Calculations on monoclinic Fe13O20 (P2_1/c) (element: O, face: (0 1 1)) with r2SCAN+U yield a surface oxygen vacancy formation energy of 0.32 eV.
Calculations on orthorhombic V2O5 (vanadium pentoxide) (P2_12_12_1) (element: O) with r2SCAN+U yield a surface oxygen vacancy formation energy of 2.86 eV.
Calculations on Sr2VO4 (I4/mmm) (element: O) with r2SCAN+U yield a surface oxygen vacancy formation energy of 4.49 eV.
With r2SCAN+U, we obtain for rhombohedral V4ZrO12 (R-3) (element: O) a surface oxygen vacancy formation energy of 2.74 eV.
With r2SCAN+U, we obtain for WPoO6 (R-3) (element: O, face: (0 1 2)) a surface oxygen vacancy formation energy of -0.91 eV.
Calculations on Ni3Si4O12 (P-1) (element: O) with r2SCAN+U yield a surface oxygen vacancy formation energy of 1.19 eV.
With r2SCAN+U, we obtain for orthorhombic Fe2O3 (ferric oxide) (Imma) (element: O) a surface oxygen vacancy formation energy of 2.60 eV.
Calculations on Ba3V2O7 (I4/mmm) with r2SCAN+U yield a surface oxygen vacancy formation energy of 4.17 eV.
With r2SCAN meta-GGA, we obtain for antifluorite potassium oxide (Fm-3m) (element: O) a surface oxygen vacancy formation energy of 3.59 eV.
With r2SCAN+U, we obtain for rhombohedral SrMn4P6O24 (R-3) (element: O) a surface oxygen vacancy formation energy of -0.89 eV.
With r2SCAN meta-GGA, we obtain for tetragonal UNa2SiO6 (P4_2/m) (element: O) a surface oxygen vacancy formation energy of 2.34 eV.
With r2SCAN+U, we obtain for monoclinic MoTeO6 (Pc) (element: O) a surface oxygen vacancy formation energy of -0.67 eV.
Calculations on tetragonal UBaSiO6 (P4_2/m) (element: O) with r2SCAN meta-GGA yield a surface oxygen vacancy formation energy of 2.50 eV.
With r2SCAN meta-GGA, we obtain for trigonal W3PbCs2O12 (P-3c1) a surface oxygen vacancy formation energy of 0.58 eV.
With r2SCAN+U, we obtain for wilhelmkleinite (ZnFe2As2O10H2) a surface oxygen vacancy formation energy of 2.45 eV.
Calculations on trigonal V2PbO7 (P-31c) (element: O) with r2SCAN meta-GGA yield a surface oxygen vacancy formation energy of 0.84 eV.
Calculations on rhombohedral ScBaKPoO6 (R-3m) with r2SCAN meta-GGA yield a surface oxygen vacancy formation energy of 1.16 eV.
Calculations on Zn2Fe7O12 (I41/amd) with r2SCAN+U yield a surface oxygen vacancy formation energy of 3.19 eV.
Calculations on Mn2GeO6 (P42/mnm) (element: O) with r2SCAN+U yield a surface oxygen vacancy formation energy of 0.16 eV.
With r2SCAN+U, we obtain for orthorhombic CrFeCa2O5 (Pmc2_1) (element: O) a surface oxygen vacancy formation energy of 3.71 eV.
Calculations on tetragonal Bi2Ba3O6 (I4/mmm) with r2SCAN meta-GGA yield a surface oxygen vacancy formation energy of 3.82 eV.
Calculations on trigonal Na2VP2O8 (P-3) (element: O) with r2SCAN+U yield a surface oxygen vacancy formation energy of 4.39 eV.
Calculations on trigonal Sm2Te3O12 (P-3m1) (element: O, face: (0 0 1)) with r2SCAN meta-GGA yield a surface oxygen vacancy formation energy of 1.45 eV.
Calculations on orthorhombic MoNi2O6 (Pbcn) with r2SCAN+U yield a surface oxygen vacancy formation energy of -0.24 eV.